First-principles data

Task: estimate the DFT (PBEsol) result for Zr₃Zn (P6̄m2).
Answer: calculated bandgap 0.00 eV

Task: estimate the LDA (VWN) result for half-Heusler MgPtSb (F-43m).
Answer: electronic density of states near the Fermi level (within about 0.4 eV) 0.425 states/eV per atom

Task: estimate the PET-OMat-S (machine-learned potential) result for SnAgZr (F4̄3m).
Answer: lowest optical phonon frequency at Γ (imaginary shown as negative) 144.4 1/cm

Task: estimate the r²SCAN+D3(BJ)-ATM result for In3GaAl2N6 (P3m1).
Answer: calculated E_g (direct) 0.849 eV

Q: What does BLYP give for RhZrP (F4̄3m) (remark: doubtful)?
A: The electron effective mass is 0.42 mₑ.

Q: What does HSE12 give for Zn₂Co₂Ge (P3̄m1)?
A: The lowest optical phonon frequency at Γ (imaginary shown as negative) is -120.3 1/cm.

Q: What does DFT (PBEsol) give for ordered Mg₀.₂₅Zn₀.₇₅S₀.₇₅Se₀.₂₅ (Amm2) (under biaxial strain of -3% in the (001) plane, other dimensions fixed) (remark: without LO-TO splitting)?
A: The ω_max(Γ) is 388 1/cm.

Task: estimate the DFT (PBEsol) result for InIr₂Mg (P4/mmm).
Answer: bulk modulus 184 GPa